Simulation summary

Hf2C [Pnma, #62] by DFT-r2SCAN => states at the Fermi level per eV per atom of its element (Hf 5d) 0.70, states at the Fermi level per eV per atom of its element (C 2p) 0.092
Sc4Cr2In3C3 [C2/c] by DFT-r2SCAN => volume 16.5 Å³/atom
BaPd4SbAs2 [P4/mmm] by DFT-r2SCAN => density 8.44 g/cm³, hydrostatic bulk modulus 91.7 GPa, longitudinal sound speed 3.86 km/s, transverse sound speed 1.72 km/s, mean sound speed 1.94 km/s, Debye temperature 211 K
La3MnAl3Si2 [P-62m, #189] by DFT-r2SCAN => calculated band gap 0.00 eV
Pd4AgSn [C2/m, #12] by DFT-r2SCAN => elastic constant (C44) 66.3 GPa, elastic constant (C55) 38.4 GPa, elastic constant (C66) 60.0 GPa, elastic constant (C15) 14.9 GPa, elastic constant (C25) 4.3 GPa, elastic constant (C35) -10.1 GPa
YPdF7 [P21/c] by DFT-HSE06 => calculated band gap 4.12 eV
SrCe(PO4)2 [C2/m, #12] by DFT-HSE06 => calculated band gap 3.10 eV
WPd4 [R-3m, #166] by DFT-r2SCAN => unscreened plasma energy of free electrons 5.88 eV, least unscreened plasma energy over polarisations 3.71 eV, lowest plasmon 23.44 eV, plasmonic quality −ε1/ε2 at 633 nm 0.62, sunlight absorbed by an opaque piece 27 %, daylight through a 10 nm film 17 %